Simulation summary

With DFT (r2SCAN), we obtain for trigonal Pb₃C₂Ge in #156 a formation enthalpy of 1.12 eV/atom.
With DFT (r2SCAN), we obtain for TiSiO4 in I41md a calculated E_gap of 2.09 eV.